Computed values

V (vanadium) in Im-3m, (3 1 1)-oriented surface, 5.9 Å thick film by GGA-PBEsol -> D(E) averaged from about 0.2 eV below to about 0.2 eV above EF 1.669 states/eV per atom